DFT results

r2SCAN run on Si substituting for Cu at the coincidence interface of Al-terminated θ-CuAl2(001) with Ti(0001), one solute atom per 1.08 nm², matched at 3:15 surface cells, rotated by 15°, Ti strained by 0.1% and -3.6% (remark: not checked against measurements; an idealized interface, with no sites tried inside the Ti; the partner has distorted; the host has moments that may be an artifact; the interface was relaxed in a higher electronic state; the conductor would break within itself first; the fracture surfaces are metastable) finished: fracture-surface segregation energy of a substitutional solute relative to bulk CuAl2, solute on the CuAl2 side (negative if bound) = -0.01 eV
r2SCAN run on Mg substituting for Al at the coincidence interface of Al-terminated θ-CuAl2(001) with TiN(001), one solute atom per 0.72 nm², matched at 1:4 surface cells, rotated by 0°, TiN strained by 0.3% and 0.3% (remark: not checked against measurements; an idealized interface, with no sites tried inside the TiN) finished: segregation energy at the TiN fracture surface relative to substitutional solute in bulk CuAl2 (negative if favourable) = 1.76 eV